First-principles data

With revPBE, we obtain for Sr2HfSnN4 (space group #12) a CBM effective mass of 0.18 m₀.

With hybrid DFT (HSE06), we obtain for HgZnSeTe (space group #156) a calculated bandgap energy of 0.00 eV.

Calculations on ScInGa2O6 (space group #146) with SevenNet-0 (machine-learned potential) yield a bulk modulus K of 161 GPa.

With DFT-PBEsol, we obtain for Al3NAs2 (space group #44) a mean density of states in a window of roughly ±0.2 eV centred on E_F of 0.041 states/eV per atom.

Calculations on Mo3ReS5Se3 (space group #156) (ε = +2.4% along [11-20], all other strain components zero) with r2SCAN+D3(BJ) yield a calculated bandgap energy of 0.00 eV.

With DFT-PBE, we obtain for platinum manganese (MnPt) (space group #221) (remark: not the ground state; without LO-TO splitting) a highest-frequency Γ mode without LO–TO splitting of 192 cm⁻¹.

With PBEsol+D3(BJ), we obtain for a sheet of GaS (remark: without LO-TO splitting) a highest-frequency Γ mode without LO–TO splitting of 368 cm⁻¹.

With DFT-PBEsol, we obtain for ZrTi3O8 (space group Immm) (+2% biaxial strain in the (001) plane, other dimensions held) a calculated smallest direct gap of 2.030 eV.

Calculations on lead monotelluride (PbTe) (space group #194) with DFT-PBEsol yield a calculated bandgap energy of 1.03 eV. In experiments on PbTe (Fm-3m), the band gap is 0.31 eV (direct).

With PBE+D3, we obtain for GaInAsBi (space group #156) a formation energy per atom of -0.11 eV atom⁻¹.

With DFT (LDA), we obtain for CaCu5-type ThIr5 a mean density of states in a window of roughly ±0.2 eV centred on E_F of 1.110 states/eV per atom.

Calculations on HgZn3Se2Te2 (space group #156) (under biaxial strain of -3% in the (0001) plane) with Stillinger-Weber (force field) yield a cell volume per atom of 25.8 Å3/atom.